Compound; Space group; Case; Functional; Density of states within about 0.4 eV of the Fermi level [states/eV per atom]; Spin polarisation near the Fermi level [%]; Net spin moment of the cell [μB]; Largest spin moment on one atom [μB]
Ba2LaIrO6; R-3; N substituting for O, 1 in 18; r²SCAN+rVV10; 0.318; -39.10; 5.551; 1.064